DFT results

[r2SCAN] amorphous multicomponent oxide with In, Ga and Zn cations in a mole ratio of 5:1:3, O atom (bonded to 2 In and 1 Ga; 3.84 Å from the defect) at interstitial H (charge -1; as a hydroxyl; nearest metals Ga at 2.4 Å, Ga at 2.5 Å, In at 2.6 Å, Zn at 3.0 Å and In at 3.1 Å) (remark: not checked against measurements; a learned potential made the glass; it may ionize in a larger cell; metals trap two of the electrons, and in HSE06 such forms are almost never as stable as charge +1; includes a lasting rearrangement of the glass; without the cell's charged background, about 0.2 eV higher per unit of positive charge; with the core hole its sign may differ): initial-state oxygen 1s core-electron binding energy minus its mean value in the film without defects = -0.33 eV, initial-state contribution to the O 1s binding energy shift, referenced to the same atom with no defect present = -0.04 eV